First-principles data

crystal & case & functional & remark & average length of the bonds undergoing the stretching vibration [Å] \\
\hline
Q³ α-cristobalite SiO$_2$(101) surface (4.9 SiOH nm⁻²) & band of the O-H stretch of weakly hydrogen-bonded OH bonded to Si (mixed with the O-H stretch of hydrogen-bonded OH bonded to Hf; one mode per cell) at the reacting site after the step O-HfBr3* + H2O → O-HfBr2(OH)* + HBr (earlier: HfBr4 binds at O-H and loses Br as HBr), cell area 1.6 nm² & PBEsol & the product may have lower forms & 0.988 \\